DFT results

inverse trirutile Cr2TeO6 by PBEsol (remark: doubtful: this method may have relaxed the cell to another structure than the given one) → net magnetic moment μ 0.46 Bohr magnetons per atom
tetragonal Fe4PtPd2Ni3 (P4mm), (110) facet, film thickness 5.5 Å by HSE06 → net magnetic moment μ 1.67 Bohr magnetons per atom
trigonal Ir2Co3Ag (P3m1) by r²SCAN → net magnetic moment μ 1.15 Bohr magnetons per atom
tetragonal Ca2CoNiO2 (I-42m) by TM → net magnetic moment μ 0.18 Bohr magnetons per atom
CdCl2-type CoCl2 (R-3m) by PBEsol → net magnetic moment μ 1.00 Bohr magnetons per atom
orthorhombic Co8Fe3Ru3Ni2 (Fmm2) by HSE06 → net magnetic moment μ 1.91 Bohr magnetons per atom
MoTlOCl4 (C2), sheet, 2 layers by r2SCAN+rVV10 → net magnetic moment μ 0.14 Bohr magnetons per atom
monoclinic MgSnFeF6 (C2), (100) facet, film thickness 10.5 Å by HSE06 → net magnetic moment μ 0.44 Bohr magnetons per atom